compound & symmetry & functional & remark & magnetic moment [μB/atom] \\
\hline
Y$_2$Fe$_3$Co & R$\bar{3}$m, #166 & r2SCAN & - & 1.14 \\
Cs$_3$TlCl$_6$ & F$\bar{4}$3m, #216 & r2SCAN & - & 0.00 \\
Pm2Nb3O10 & I4/mmm & r2SCAN & 4f moments left out & 0.00 \\
ZnTiN$_2$ (zinc titanium nitride) & P6$_3$mc, #186 & r2SCAN & - & 0.00 \\
CsGeI3 & R3m & rev-vdW-DF2 & - & 0.00 \\
BaCu$_2$Si$_2$ & P4/nmm, #129 & r2SCAN & - & 0.00 \\
K$_2$Si$_3$Cl$_{14}$ & Pm, #6 & r²SCAN+rVV10 & - & 0.00 \\
BiMg2O2(AsO4) & Cmcm & r2SCAN & - & 0.00 \\